Computed values

crystal	space group	case	functional	magnetic moment [Bohr magnetons per atom]
CoCu	C2/m	(100) surface, 8.1 Å film	AM05	0.80